gaseous Ni(OAc) (name: (acetato)nickel) was studied in ωB97M-V//ωB97X-D3(BJ) (remark: a ground state's spin is unsure), where its energy of the relaxed anion relative to the anion at the neutral geometry equals -0.04 eV. Within ωB97M-V//ωB97X-D3(BJ), gaseous Ir(CO)2 (name: dicarbonyliridium) is found to have an energy of the relaxed anion relative to the anion at the neutral geometry of -0.63 eV. Within ωB97M-V//ωB97X-D3(BJ), gaseous Rh(acac)2 (name: bis(acetylacetonato)rhodium) is found to have an energy of the relaxed anion relative to the anion at the neutral geometry of -0.04 eV. gaseous In(C5Me5)Me (name: methyl(pentamethylcyclopentadienyl)indium) was studied in ωB97M-V//ωB97X-D3(BJ) (remark: a structure keeps a stray imaginary mode), where its energy change of the anion on optimisation from the neutral geometry to a rearranged minimum equals -0.61 eV. Within ωB97M-V//ωB97X-D3(BJ), gaseous GaCl(NEt2) (name: chloro(diethylamido)gallium) is found to have an energy of the relaxed anion relative to the anion at the neutral geometry of -0.72 eV. gaseous CoBr3 (name: cobalt tribromide) was studied in ωB97M-V//ωB97X-D3(BJ) (remark: not a one-electron transition, so may not be a spectrum's first strong band), where its energy of the relaxed anion relative to the anion at the neutral geometry equals -0.32 eV. gaseous CClBr3 (name: tribromochloromethane) was studied in ωB97M-V//ωB97X-D3(BJ), where its energy of the relaxed anion relative to the anion at the neutral geometry equals -0.99 eV. gaseous W(iPr)F5 (name: pentafluoro(isopropyl)tungsten) was studied in ωB97M-V//ωB97X-D3(BJ), where its energy of the relaxed anion relative to the anion at the neutral geometry equals -0.53 eV. gaseous MoOCl(NEtMe) (name: chloro(ethylmethylamido)oxomolybdenum) was studied in ωB97M-V//ωB97X-D3(BJ) (remark: a ground state's spin is unsure), where its energy of the relaxed anion relative to the anion at the neutral geometry equals -0.15 eV. Within ωB97M-V//ωB97X-D3(BJ), gaseous TiS (name: titanium monosulfide) (remark: spin-contaminated) is found to have an energy of the relaxed anion relative to the anion at the neutral geometry of -0.04 eV. gaseous TaH2Cl (name: chlorodihydridotantalum) was studied in ωB97M-V//ωB97X-D3(BJ) (remark: a ground state's spin is unsure), where its energy of the relaxed anion relative to the anion at the neutral geometry equals -0.13 eV. Within ωB97M-V//ωB97X-D3(BJ), gaseous IrOBr (name: bromooxoiridium) (remark: a ground state's spin is unsure) is found to have an energy of the relaxed anion relative to the anion at the neutral geometry of -0.14 eV. gaseous FeI2(CO)2 (name: dicarbonyldiiodoiron) was studied in ωB97M-V//ωB97X-D3(BJ) (remark: a ground state's spin is unsure), where its energy of the relaxed anion relative to the anion at the neutral geometry equals -0.46 eV. gaseous Ni(MeCp)F (name: fluoro(methylcyclopentadienyl)nickel) was studied in ωB97M-V//ωB97X-D3(BJ), where its energy of the relaxed anion relative to the anion at the neutral geometry equals -0.19 eV. gaseous Se(SH) (name: (sulfanyl)selenium) was studied in ωB97M-V//ωB97X-D3(BJ), where its energy of the relaxed anion relative to the anion at the neutral geometry equals -0.13 eV. Within ωB97M-V//ωB97X-D3(BJ), gaseous Co(EtCp)H (name: (ethylcyclopentadienyl)hydridocobalt) is found to have an energy of the relaxed anion relative to the anion at the neutral geometry of -0.12 eV. gaseous Nb(NtBu)H2 (name: (tert-butylimido)dihydridoniobium) was studied in ωB97M-V//ωB97X-D3(BJ), where its energy of the relaxed anion relative to the anion at the neutral geometry equals -0.51 eV. Within ωB97M-V//ωB97X-D3(BJ), gaseous MoF4(OH) (name: tetrafluoro(hydroxo)molybdenum) is found to have an energy of the relaxed anion relative to the anion at the neutral geometry of -0.65 eV. Within ωB97M-V//ωB97X-D3(BJ), gaseous Co(CO)4 (name: tetracarbonylcobalt) is found to have an energy of the relaxed anion relative to the anion at the neutral geometry of -0.64 eV. gaseous RuCpMe (name: (cyclopentadienyl)(methyl)ruthenium) was studied in ωB97M-V//ωB97X-D3(BJ) (remark: a ground state's spin is unsure), where its energy of the relaxed anion relative to the anion at the neutral geometry equals -0.23 eV. gaseous Rh(CO)2 (name: dicarbonylrhodium) was studied in ωB97M-V//ωB97X-D3(BJ), where its energy of the relaxed anion relative to the anion at the neutral geometry equals -0.53 eV. Within ωB97M-V//ωB97X-D3(BJ), gaseous Ni(EtCp)(OH) (name: (ethylcyclopentadienyl)(hydroxo)nickel) is found to have an energy of the relaxed anion relative to the anion at the neutral geometry of -0.31 eV. gaseous CuI2 (name: copper diiodide) was studied in ωB97M-V//ωB97X-D3(BJ), where its energy of the relaxed anion relative to the anion at the neutral geometry equals -0.05 eV. Within ωB97M-V//ωB97X-D3(BJ), gaseous TiCl3(NHtBu) (name: (tert-butylamido)trichlorotitanium) is found to have an energy of the relaxed anion relative to the anion at the neutral geometry of -0.52 eV. Within ωB97M-V//ωB97X-D3(BJ), gaseous RhO2 (name: rhodium dioxide) is found to have an energy of the relaxed anion relative to the anion at the neutral geometry of -0.08 eV. gaseous MoCl5(NHtBu) (name: (tert-butylamido)pentachloromolybdenum) was studied in ωB97M-V//ωB97X-D3(BJ) (remark: the neutral has a lower form), where its energy change of the anion on relaxation from the neutral geometry (anion consists of weakly bound fragments) equals -1.04 eV. gaseous SnH(NMe2)2 (name: bis(dimethylamido)hydridotin) was studied in ωB97M-V//ωB97X-D3(BJ), where its energy of the relaxed anion relative to the anion at the neutral geometry equals -0.64 eV. gaseous TiCl2(NH3) (name: amminedichlorotitanium) was studied in ωB97M-V//ωB97X-D3(BJ) (remark: a ground state's spin is unsure; spin-contaminated), where its energy of the relaxed anion relative to the anion at the neutral geometry equals -0.07 eV. gaseous HfF(NH3) (name: amminefluorohafnium) was studied in ωB97M-V//ωB97X-D3(BJ) (remark: a ground state's spin is unsure; more diffuse functions might bind the anion more), where its energy of the relaxed anion relative to the anion at the neutral geometry equals -0.02 eV. gaseous Mo(O)Me (name: methyloxomolybdenum) was studied in ωB97M-V//ωB97X-D3(BJ) (remark: a ground state's spin is unsure), where its energy of the relaxed anion relative to the anion at the neutral geometry equals -0.02 eV. gaseous Mo(acac)2 (name: bis(acetylacetonato)molybdenum) was studied in ωB97M-V//ωB97X-D3(BJ) (remark: a ground state's spin is unsure; spin-contaminated), where its energy change of the anion on optimisation from the neutral geometry to a rearranged minimum equals -0.36 eV. gaseous TiHF (name: fluorohydridotitanium) was studied in ωB97M-V//ωB97X-D3(BJ) (remark: a ground state's spin is unsure; spin-contaminated), where its energy of the relaxed anion relative to the anion at the neutral geometry equals -0.01 eV.